Calculated properties

compound, space group, system, method, remark, result
hydroxylated cubic bixbyite In2O3(111) at a bridging OH coverage of 3.4 per nm², -, "band of the O-H stretch of OH bonded to two In (one mode per cell) at the reacting site before the step O-H* + HfCl4 → O-HfCl3* + HCl, cell covering 1.8 square nanometres", DFT-PBEsol, not checked against measurements, IIR per cell (E ⊥ surface) 15 km/mol
quartz (silicon dioxide), No. 154, "H_i–N_O pair, charge -1, spin 1/2, about C1 symmetry, nucleus: N with 1 H at 1.08 Å and 2 Si at 1.67 Å, part of the defect, 1.08 Å from the atom with the most spin", DFT-HSE06, this charge is never the stable one, nitrogen-14 hyperfine interaction tensor eigenvalue closest to zero 58.1 MHz; nitrogen-14 hyperfine interaction tensor eigenvalue with the middle absolute value 58.1 MHz; largest-magnitude principal component of the nitrogen-14 hyperfine interaction 69.2 MHz; core-polarization contribution to the ¹⁴N isotropic hyperfine coupling constant -2.55 MHz